Calculated properties

| Formula | Case | Theory | Remark | Result |
|---|---|---|---|---|
| SiOH* dissociation to OH* + Si* at the (110) surface of tungsten | - | r²SCAN+rVV10//rev-vdW-DF2 | not checked against measurements | reaction energy for separately adsorbed reactants and products -0.21 eV |
| amorphous SiO2 with 4.1 OH per nm² | reaction O-H* + MoCl5 → O-MoCl4* + HCl at a full inhibitor layer of methanesulfonic acid (bound by MeSO3H + OH* → CH3SO3* + H2O; 3.4 per nm²), 1.45 nm² cell | rev-vdW-DF2//r²SCAN+rVV10 | not checked against measurements; one patch of a glass that a learned potential made; the slab has a lower form | reaction energy from the separated reactants to the adsorbed products 1.78 eV; E(separated products) − E(separated reactants) 1.30 eV |
| the reaction CH3CO* → CH3C* + O* on Mo(111) | - | r²SCAN+rVV10//rev-vdW-DF2 | not checked against measurements | reaction energy for separately adsorbed reactants and products -1.42 eV |
| hydroxylated m-ZrO2(-111) slab carrying 4.5 bridging OH per nm² | reaction O-H* + MoCl5 → O-MoCl4* + HCl at a full inhibitor layer of butylphosphonic acid (bound by BuPO3H2 + OH* → PC4H10O3* + H2O; 4.5 per nm²), less one molecule per cell,, 1.33 nm² cell | r²SCAN+rVV10 | not checked against measurements; a surface atom is drawn up, over an unknown barrier; other bonds change too; the reference layer relaxed to a lower form; the separated products may be too high | E(separated products) − E(separated reactants) -1.05 eV |